Simulation summary

According to a mean-field microkinetic model on r2SCAN+rVV10//rev-vdW-DF2 (worse than guessing on published processes), thermal ALD of Cu on Cu(111) from Cu(hfac)2, then O2 (doses: 10 Pa for 2 s then 100 Pa for 10 s, with 5 s purges, hfac: hexafluoroacetylacetonate) (remark: this model missed its lab check; the growth of metal is probably false, as such processes give oxides; the precursor already loosens a ligand as it lands; the model has no sink for the precursor's carbon, so any that stays limits growth; saturation is unsure, as dense layers rebuild the surface; no growth of Cu, with solid CuF2 favoured; that may be false, as this functional puts deposition too far uphill) has a net Cu growth per cycle (400 °C) of 0.00 atoms/nm².

At the r2SCAN ΔSCF on r2SCAN+rVV10 geometries level, a surface Si atom (bonded to O and 2 Si, and to O of the adsorbate; 1.5 Å below the adsorbate-free surface's top heavy atom) beside reacted COS (inserted into a surface Si-Si bond) on Si(100)-(2×1), with one OH and one H on each dimer, and every OH on the same side of the row (coverage 0.85 per nm²) (remark: its lab check passed, but had no case like this; the surface is metastable, as it has a lower form; other products may be lower) shows a core-level Si 2p3/2 binding energy (from the vacuum level of the adsorbate-free surface, calibrated to one measured line) of 105.42 eV, a core-level Si 2p3/2 binding-energy shift (relative to the substrate's own line) of 1.85 eV, an initial-state part of the Si 2p3/2 shift (relative to the substrate's own line) of 1.13 eV and a final-state (screening) part of the Si 2p3/2 shift (relative to the substrate's own line) of 0.72 eV.

At the r2SCAN meta-GGA level, a Ga atom (bonded to 4 O; 3.48 Å from the defect) (the higher in coupling of 2 such) at an O vacancy (charge +2; the missing O was bonded to 3 Ga; nearest metals Ga at 2.4 Å, Ga at 2.7 Å, Ga at 2.9 Å, Ga at 3.3 Å and Ga at 3.5 Å) in a-InGaZnO (In:Ga:Zn = 1:4:1) (remark: such values missed their lab check; a learned potential made the glass) shows a quadrupole coupling C_Q of ⁷¹Ga of 22.1 MHz and a field-gradient asymmetry η of 0.22.

According to HSE06 on r2SCAN geometries, an O atom (bonded to 3 In; 2.68 Å from the defect) at an O vacancy holding one H (charge -1; as H on metal; the missing O was bonded to 3 In and 1 Zn; nearest metals In at 2.1 Å, In at 2.1 Å, Zn at 2.2 Å, In at 2.6 Å and Zn at 3.7 Å) in a-InGaZnO (In:Ga:Zn = 10:1:1) (remark: such values missed their lab check; a learned potential made the glass; it may ionize in a larger cell; metals trap two of the electrons, and in HSE06 such forms are almost never as stable as charge +1) has a quadrupole coupling C_Q of ¹⁷O of 5.95 MHz.

At the r2SCAN meta-GGA level, a defect pair of S substituting for O and In substituting for Hf in monoclinic HfO2 (P21/c, no. 14) (global-minimum configuration found for each charge state) (remark: not checked against measurements) shows a lowest principal value of the elastic dipole (positive if it expands the crystal) (charge +1, Fermi level at the valence band top) of 6.7 eV, a middle principal value of the elastic dipole (positive if it expands the crystal) (charge +1, Fermi level at the valence band top) of 16.2 eV and a highest principal value of the elastic dipole (positive if it expands the crystal) (charge +1, Fermi level at the valence band top) of 20.1 eV.

At the r2SCAN meta-GGA level, interstitial C in V2N (P-31m) (another low site, C takes a site of N and pushes that atom out, C next to 6 V, host N displaced off the lattice sites, 0.01 Å from the nearest ideal N site) shows a shortest C-V distance of 2.00 Å.

According to r2SCAN+rVV10//rev-vdW-DF2, the reaction 2 Ni(CH2CHCH2)Cp(g) + 101/14 Al(CH3)3(g) → Ni2Al3(s) + 2 Al(CH3)2Cp(g) + 31/14 AlCp(g) + 11/14 H2(g) + 88/7 CH4(g) (remark: this method missed its lab check, putting depositions too far uphill) has an electronic reaction energy of -7.77 eV, a reaction free energy with each gas at 1 bar (200 °C) of -10.72 eV, a reaction free energy with each gas at 1 bar (300 °C) of -11.33 eV and a reaction free energy with each gas at 1 bar (400 °C) of -11.90 eV.

According to r2SCAN+rVV10, a single In adatom on free-standing pristine monolayer h-BN under 6% biaxial tensile strain (remark: this method missed its lab check) has a binding energy (at its deepest site, against the free atom, positive if bound) of 0.38 eV, an energy relative to the free atom (at the transition state for passing through) of 6.01 eV, an energy relative to bulk In (at its deepest site) of 2.26 eV and an energy relative to bulk In (at the transition state for passing through) of 8.65 eV.